cubic Y₂O₃, complex formed by a F substitutional on O and an Al substitutional on Y, charge 0, C1 symmetry; RPBE at r²SCAN's lattice; mean distance from Al to 4 O neighbours (for the defect's Al): 1.863 Å; mean distance from F to 2 Y neighbours (for the defect's F): 2.277 Å